First-principles data

Rb3KCd2Pb2 (Pm) / GGA-PBEsol (remark: without LO-TO splitting) / highest-frequency Γ mode without LO–TO splitting: 161 1/cm
In4MgS3 (P2/c) / PET-OMAD-S (machine-learned potential) (remark: without LO-TO splitting) / highest-frequency Γ mode without LO–TO splitting: 234 1/cm
AgMnTiSe4 (Imma) / MACE-MPA-0 (machine-learned potential) (remark: without LO-TO splitting) / highest-frequency Γ mode without LO–TO splitting: 231 1/cm
Hg8S3O2SeTe2 (Pmm2, No. 25) / SevenNet-l3i5 (machine-learned potential) (remark: without LO-TO splitting) / highest-frequency Γ mode without LO–TO splitting: 349 1/cm
GaNiPdAu (Pmmm, No. 47) / MACE-MPA-0 (machine-learned potential) (remark: without LO-TO splitting) / highest-frequency Γ mode without LO–TO splitting: 191 1/cm
Ga2Hg2Y (I4/mmm, No. 139) / PET-OMat-S (machine-learned potential) (remark: without LO-TO splitting) / highest-frequency Γ mode without LO–TO splitting: 158 1/cm
Al8Y3Ca (R3m, No. 160) / MACE-MPA-0 (machine-learned potential) (remark: without LO-TO splitting) / highest-frequency Γ mode without LO–TO splitting: 305 1/cm
ZrMgAg2SeS3 (Pm, No. 6) / GGA-PBEsol (remark: without LO-TO splitting) / highest-frequency Γ mode without LO–TO splitting: 394 1/cm
PbCu7 (I4/mmm, No. 139) / MACE-MPA-0 (machine-learned potential) (remark: without LO-TO splitting) / highest-frequency Γ mode without LO–TO splitting: 210 1/cm
Pt3LaGe (P4mm, No. 99) / HSE06 hybrid DFT (remark: without LO-TO splitting) / highest-frequency Γ mode without LO–TO splitting: 285 1/cm
perovskite URbO3 / r2SCAN meta-GGA (remark: doubtful; without LO-TO splitting) / highest-frequency Γ mode without LO–TO splitting: 398 1/cm
IrGe (P6_3mc, No. 186) / HSEsol (remark: without LO-TO splitting) / highest-frequency Γ mode without LO–TO splitting: 278 1/cm
InCd2AgSe4 (I-42m, No. 121) / PET-OMAD-S+D3(BJ) (machine-learned potential) (remark: without LO-TO splitting) / highest-frequency Γ mode without LO–TO splitting: 213 1/cm
Al2InSb3 (Imm2, No. 44), +1.5% shear strain between [010] and [100] / r2SCAN meta-GGA (remark: without LO-TO splitting) / highest-frequency Γ mode without LO–TO splitting: 311 1/cm
VMnIrAu (Pmmm) / DFT-LDA (remark: doubtful; without LO-TO splitting) / highest-frequency Γ mode without LO–TO splitting: 241 1/cm
Al2NbTa2W3 (Pm, No. 6) / PET-OMat-S (machine-learned potential) (remark: without LO-TO splitting) / highest-frequency Γ mode without LO–TO splitting: 326 1/cm
Mg5TeSe4 (Immm) / vdW-DF-cx (remark: without LO-TO splitting) / highest-frequency Γ mode without LO–TO splitting: 293 1/cm
Al6Sn4TiHf (I-42m, No. 121) / PET-MAD-S 1.6 (machine-learned potential) (remark: without LO-TO splitting) / highest-frequency Γ mode without LO–TO splitting: 297 1/cm
Nb3P4 (Immm) / PET-MAD-S 1.6 (machine-learned potential) (remark: doubtful: it relaxed to a cell whose proportions differ from the given one's by over 8%; without LO-TO splitting) / highest-frequency Γ mode without LO–TO splitting: 603 1/cm
CrPt3 (I4/mmm) / SevenNet-l3i5 (machine-learned potential) (remark: without LO-TO splitting) / highest-frequency Γ mode without LO–TO splitting: 241 1/cm
Mn4AgC2As (P-6m2) / GGA-PBEsol (remark: without LO-TO splitting) / highest-frequency Γ mode without LO–TO splitting: 640 1/cm
Mo8Nb (I4/mmm, No. 139) / MACE-MPA-0 (machine-learned potential) (remark: without LO-TO splitting) / highest-frequency Γ mode without LO–TO splitting: 253 1/cm
Ta4Mn (I4/m) / PET-OMat-S (machine-learned potential) (remark: without LO-TO splitting) / highest-frequency Γ mode without LO–TO splitting: 212 1/cm
Pd5Co3Ti (Imm2, No. 44) / SevenNet-l3i5 (machine-learned potential) (remark: without LO-TO splitting) / highest-frequency Γ mode without LO–TO splitting: 244 1/cm
AgCu (P2_1/m, No. 11) / GGA-PBEsol (remark: without LO-TO splitting) / highest-frequency Γ mode without LO–TO splitting: 207 1/cm
VNi (Amm2) / SevenNet-0 (machine-learned potential) (remark: without LO-TO splitting) / highest-frequency Γ mode without LO–TO splitting: 228 1/cm
Sr2Zn4Ga3Sn (P-4m2) / PET-MAD-S 1.6 (machine-learned potential) (remark: without LO-TO splitting) / highest-frequency Γ mode without LO–TO splitting: 205 1/cm
IrCr3N (Pm-3m, No. 221) / r2SCAN meta-GGA (remark: doubtful; without LO-TO splitting) / highest-frequency Γ mode without LO–TO splitting: 645 1/cm
LaCa3Te4 (Cmmm, No. 65) / PET-OMAD-S (machine-learned potential) (remark: without LO-TO splitting) / highest-frequency Γ mode without LO–TO splitting: 194 1/cm
Au6Pd2Sn3Sb (Pmm2) / MACE-MPA-0 (machine-learned potential) (remark: without LO-TO splitting) / highest-frequency Γ mode without LO–TO splitting: 159 1/cm
Al3CuNiPdY3 (P-6, No. 174) / SevenNet-0 (machine-learned potential) (remark: without LO-TO splitting) / highest-frequency Γ mode without LO–TO splitting: 286 1/cm
Ni2PtMn (P4/mmm, No. 123) / GGA-PBEsol (remark: without LO-TO splitting) / highest-frequency Γ mode without LO–TO splitting: 265 1/cm